Calculated properties

Q: What does r2SCAN+U give for KNp₆O₁₈ (space group P1)?
A: The energy separation between the spin-up and spin-down valence band maxima is 0.65 eV and the spin splitting between the conduction band edges is 0.12 eV.

Q: What does r2SCAN+U give for Mn₂Am₃Sb₃O₁₄ (space group R3̄m)?
A: The energy separation between the spin-up and spin-down valence band maxima is 1.50 eV and the spin splitting between the conduction band edges is 0.33 eV.

Q: What does r2SCAN give for AgAu₂O₄ (space group I4₁/a)?
A: The energy separation between the spin-up and spin-down valence band maxima is 0.25 eV and the spin splitting between the conduction band edges is 1.09 eV.

Q: What does r2SCAN+U give for V₄OF₁₁ (space group C2)?
A: The energy separation between the spin-up and spin-down valence band maxima is 0.34 eV and the spin splitting between the conduction band edges is 0.49 eV.